Simulation summary

Crystal; Symmetry; Functional; Remark; Mixing enthalpy with respect to P-62m PdRuSi and P-62m PdPtSi [meV/atom]
Pd3Ru2PtSi3; Amm2; vdW-DF-C09; doubtful: it includes the strain energy of another functional's geometry; -12.92